crystal  space group  case  theory  remark  result
Rb2Re3Se6 (rubidium rhenium selenide)  C2/c  -  r2SCAN+rVV10  -  average Bader volume of Rb 26.5 Å^3; average Bader volume of Re 14.4 Å^3; average Bader volume of Se 30.0 Å^3
SrBiO3 (strontium bismuth oxide)  R-3  -  r²SCAN  -  density of states at the Fermi energy 0.073 per eV per atom
EuCuSF  P4/nmm  151Eu Mössbauer spectrum  r²SCAN  -  europium isomer shift referenced to EuF3 -13.3 mm/s; Eu quadrupole coupling constant -0.20 mm/s; Eu-site V_zz -0.161 ×10²¹ V/m²; electric field gradient asymmetry η at the europium nucleus 0.00
Sr3CaPd8  R3m  -  r²SCAN  metallic, and in good metals electrons carry most of the heat  Pugh's ductility index (B/G) 2.64; P-wave velocity V_P 4.19 km s⁻¹; transverse wave speed c_T 2.10 km s⁻¹; average sound velocity 2.36 km s⁻¹; θ_Debye 259 K; minimum lattice contribution to the thermal conductivity 0.64 W/(m·K)
BaSr2RhO6 (barium strontium rhodium oxide)  P2_1/c  -  r²SCAN  -  hole effective mass m_h* at 5° from [001] 8.4 m_e; effective hole mass parallel to b 14 m_e
iron tetrafluoride  P2_1/c  -  r2SCAN+U+rVV10  -  formation energy from the elements -2.1 eV per atom
CdBeTe2 (cadmium beryllium telluride)  Pna2_1  -  r2SCAN+rVV10  -  average Bader charge of Cd 0.59 e; average Bader charge of Be 1.55 e; average Bader charge of Te -1.07 e
Zr4CuSi4 (zirconium copper silicide)  C2/m  -  r²SCAN  -  elastic stiffness constant C46 1.6 GPa